Calculated properties

clean Ti-terminated TiN(111) surface with an adsorbed Zn_6 cluster, lowest-lying isomer found, unreacted with the support | GGA-PBEsol (remark: the same calculation in r2SCAN+rVV10 missed its lab check; a larger cell may hold a lower, longer shape; the slab's magnetism may be an artefact) | average adatom–adatom binding energy per atom of the cluster, isolated-adatom reference (positive = attractive) 0.25 eV | formation energy per atom relative to the bulk metal -0.54 eV | average binding energy per atom of the supported cluster, free-atom reference (positive = bound) 2.12 eV | fragmentation energy, N → 4 + 2 atoms, both fragments adsorbed 0.66 eV | fragmentation energy, N → 3 + 3 atoms, both fragments adsorbed 0.76 eV
adsorbed palladium cluster of 6 atoms on the clean Ta-terminated θ-TaN(0001) surface, lowest-lying isomer found, unreacted with the support | r2SCAN+rVV10 (remark: this method missed its lab check; a larger cell may hold a lower, longer shape; the program warned about an electronic state; the slab's magnetism may be an artefact) | average adatom–adatom binding energy per atom of the cluster, isolated-adatom reference (positive = attractive) 0.06 eV | binding energy of one atom to the rest of the adsorbed cluster, relative to an isolated adatom (positive if bound) 0.01 eV | average binding energy per atom of the supported cluster, free-atom reference (positive = bound) 5.45 eV | fragmentation energy, N → 4 + 2 atoms, both fragments adsorbed 0.13 eV | fragmentation energy, N → 3 + 3 atoms, both fragments adsorbed 0.11 eV
3-atom Pt nucleus on a Ta(110) substrate, lowest-lying isomer found, unreacted with the support | r2SCAN+rVV10 (remark: this method missed its lab check) | average adatom–adatom binding energy per atom of the cluster, isolated-adatom reference (positive = attractive) -0.05 eV | binding energy of one atom to the rest of the adsorbed cluster, relative to an isolated adatom (positive if bound) -0.03 eV | formation energy per atom relative to the bulk metal -1.41 eV | average binding energy per atom of the supported cluster, free-atom reference (positive = bound) 7.52 eV
Ru_5 cluster on the clean α-MoO<sub>3</sub>(010) surface, lowest-lying isomer found, unreacted with the support | rev-vdW-DF2 (remark: the same calculation in r2SCAN+rVV10 missed its lab check; may include a change of the surface itself) | average adatom–adatom binding energy per atom of the cluster, isolated-adatom reference (positive = attractive) 0.86 eV | formation energy per atom relative to the bulk metal 2.10 eV | average binding energy per atom of the supported cluster, free-atom reference (positive = bound) 5.06 eV | fragmentation energy, N → 3 + 2 atoms, both fragments adsorbed 0.49 eV
adsorbed Ag cluster of size n = 6 on Ag(111), lowest-lying isomer found, unreacted with the support | r2SCAN+rVV10 (remark: this method missed its lab check) | average adatom–adatom binding energy per atom of the cluster, isolated-adatom reference (positive = attractive) 0.32 eV | binding energy of one atom to the rest of the adsorbed cluster, relative to an isolated adatom (positive if bound) 0.49 eV | formation energy per atom relative to the bulk metal 0.45 eV | average binding energy per atom of the supported cluster, free-atom reference (positive = bound) 2.72 eV | fragmentation energy, N → 4 + 2 atoms, both fragments adsorbed 0.83 eV | fragmentation energy, N → 3 + 3 atoms, both fragments adsorbed 0.99 eV
Ru_2 on unpassivated Si(100) p(2×2) (buckled-dimer reconstruction), putative ground state, reactive adsorption included | HSE06+D3(BJ)//r2SCAN+rVV10 (remark: the same calculation in r2SCAN+rVV10 missed its lab check; it reacts with the surface, and a lower structure may well be missing; the program warned about an electronic state) | average adatom–adatom binding energy per atom of the cluster, isolated-adatom reference (positive = attractive) 0.71 eV | average binding energy per atom of the supported cluster, free-atom reference (positive = bound) 4.97 eV
molybdenum cluster (n = 2) on a monolayer WSe<sub>2</sub> support, lowest-lying isomer found, unreacted with the support | r2SCAN+rVV10 (remark: this method missed its lab check; rests on an intact structure that is metastable against reacting with the surface) | average adatom–adatom binding energy per atom of the cluster, isolated-adatom reference (positive = attractive) 1.12 eV | binding energy of one atom to the rest of the adsorbed cluster, relative to an isolated adatom (positive if bound) 2.23 eV | formation energy per atom relative to the bulk metal 4.15 eV | average binding energy per atom of the supported cluster, free-atom reference (positive = bound) 1.84 eV
titanium cluster containing 6 atoms on alpha-cristobalite SiO<sub>2</sub>(101), single silanol density 4.9 per nm², lowest-lying isomer found, unreacted with the support | GGA-PBEsol (remark: the same calculation in r2SCAN+rVV10 missed its lab check; may include a change of the surface itself; rests on an intact structure that is metastable against reacting with the surface) | average adatom–adatom binding energy per atom of the cluster, isolated-adatom reference (positive = attractive) 2.46 eV | binding energy of one atom to the rest of the adsorbed cluster, relative to an isolated adatom (positive if bound) 2.68 eV | formation energy per atom relative to the bulk metal 2.02 eV | average binding energy per atom of the supported cluster, free-atom reference (positive = bound) 3.80 eV | fragmentation energy, N → 4 + 2 atoms, both fragments adsorbed 2.42 eV | fragmentation energy, N → 3 + 3 atoms, both fragments adsorbed 3.86 eV